Computed values

* Al₃NP₂ [P3m1, No. 156], neutral Li interstitial, cell size N_atoms = 24: MS2 calculated widest gap near the Fermi level 0.385 eV, calculated gap between filled and empty levels 0.000 eV
* ordered Sn₀.₅Si₀.₅O₂ [Cmmm, No. 65], neutral antisite Si on the Sn sublattice, cell size N_atoms = 24: PBE0@PBE calculated widest gap near the Fermi level 4.658 eV, calculated gap between filled and empty levels 4.658 eV
* rocksalt strontia [Fm3̄m, No. 225], K atom occupying a Sr lattice site, site fraction 1/16: AM05 calculated widest gap near the Fermi level 3.371 eV, calculated gap between filled and empty levels 0.000 eV [experimental value: undoped SrO (Fm-3m): band gap 5.7 eV]
* aluminum orthophosphate [I4̄, No. 82], at a (001) biaxial strain of -1%: DFT (LDA) calculated widest gap near the Fermi level 5.628 eV, calculated gap between filled and empty levels 5.628 eV [experimental value: unstrained AlPO4 (phase not stated): optical gap 8.1 eV]